Calculated properties

At the HSE06 level, Si on Ga's site next to interstitial O in InGaZnO4 in P2/m (Ga and Zn ordered in rows, charge 0, spin 1/2, about C1 symmetry, nucleus: O with 2 Ga at 1.82 to 2.11 Å and 2 Zn at 1.98 to 2.00 Å, 2.53 Å from the atom with the most spin) (remark: this charge is never the stable one) shows a ¹⁷O isotropic hyperfine coupling constant of -12.5 MHz, an anisotropic ¹⁷O hyperfine coupling constant b (A∥ = a + 2b) of -3.33 MHz, a ¹⁷O nuclear quadrupole coupling e²Qq/h of -2.19 MHz, a η of 0.63, a spin-up minus spin-down electron count in the atom's Voronoi cell of 0.018 electrons and a site-projected net spin of s character (PAW sphere) of 0.002 electrons.